- FePSe₃ (space group R3̄), at 1.5 GPa: r2SCAN+rVV10 (remark: doubtful) mean density of states in a window of roughly ±0.2 eV centred on EF 0.340 states/eV per atom